First-principles data

r2SCAN+rVV10 predicts that the band of the O-H stretch of weakly hydrogen-bonded OH bonded to Si (3 modes per cell) at the reacting site after the step O-SiMe3* + SiCl4 → O-SiCl3* + SiMe3Cl (earlier: SiMe3(NMe2) binds at O-H and loses NMe2 as HNMe2) on α-cristobalite SiO2(101) surface with 4.9 single silanol groups per nm² (1.6 nm² cell) (remark: such values missed their lab check in r2SCAN+rVV10; the product may have lower forms; rough for a hydrogen-bonded group) has an anharmonic wavenumber (Morse estimate) of 3565 cm-1.